DFT results

[r2SCAN ΔSCF] disilicon dinitride oxide (Cmc2_1, orthorhombic), F(O), charge +1, atom: O with 2 Si at 1.62 Å, 3.3 Å from the defect (remark: such values missed their lab check): core-level O 1s binding-energy shift (relative to the perfect crystal) = 0.68 eV, initial-state part of the O 1s shift (relative to the perfect crystal) = 0.67 eV, final-state (screening) part of the O 1s shift (relative to the perfect crystal) = 0.01 eV
[scalar-relativistic Hartree-Fock] isolated neutral B–K diatomic system, lowest state found, referenced to the free atoms (remark: not checked against measurements): interaction energy (2.2 Å apart) = 0.361 eV
[r2SCAN+rVV10] amorphous SiO2 with a surface OH density of 4.1 nm⁻², band of the Si-O stretch of O bonded to Hf and Si (mixed with the symmetric Hf-O stretch of O bonded to Hf and Si; motion of the slab's own bonds; the highest in wavenumber of 3 such; one mode per cell) at the reacting site after the step O-H* + (O)2HfCl2* → (O)3HfCl* + HCl (earlier: HfCl4 binds at O-H and loses Cl as HCl, then the grafted group loses Cl as HCl to another O-H), A_cell = 1.5 nm² (remark: not checked against measurements; one small patch, and a learned potential made the glass; the product may have lower forms): infrared intensity (per cell, field normal to the surface) = 380 km/mol
[DFT-r2SCAN] bixbyite indium(III) oxide, N(O)-H(i) complex, charge 0, C1 symmetry, atom: the defect's H, with 1 N as neighbours: on-site force constant (stiffest axis, with all other atoms held) = 38.5 eV/Å², on-site force constant (middle axis, with all other atoms held) = 3.74 eV/Å², on-site force constant (softest axis, with all other atoms held) = 2.26 eV/Å², harmonic zero-point energy with H less that with D = 89 meV
[r2SCAN+rVV10] β-Si3N4(0001) with a mixed termination of 6.0 NH2 nm⁻² and 6.0 NH nm⁻², etch step (*N)2(*NH)Si(OH) + H2O(g) → (*N)2Si(OH)2···*NH2 (H2O adding across the Si-N back bond (to *NH)), 1.50 nm² slab model (remark: not checked against measurements): adsorption energy before reaction (negative if bound) = -0.56 eV, reaction energy (from the separated reactants to the product) = 0.96 eV
[r2SCAN+rVV10] bare MgO(100), reaction Mg* + 2 H(Me2amd)(g) → Mg vacancy holding 2 H + Mg(Me2amd)2(g) (Me2amd = N,N'-dimethylacetamidinate) at a top Mg atom (originally bonded to 5 O), 1.41 nm² cell (remark: this method missed its lab check on which materials etch): overall reaction energy per atom removed = 1.64 eV
[DFT-PBEsol] Al substituting for Cu at the coincidence interface of Al-terminated θ-CuAl2(001) with TiN(001), one antisite atom per 0.72 nm², matched at 1:4 surface cells, rotated by 0°, TiN strained by 0.3% and 0.3% (remark: not checked against measurements; an idealized interface, with no sites tried inside the TiN): segregation energy from a substitutional site in bulk CuAl2 (negative if bound) (most stable site) = 0.30 eV
[PW6B95-D3(BJ)//ωB97X-D3(BJ)] formation of MoOCl4 and N2 from MoCl4 and N2O by gas-phase O-atom transfer (remark: the same calculation in ωB97M-V missed its lab check on transition metals' reaction enthalpies): reaction enthalpy at 298 K = -247.9 kJ/mol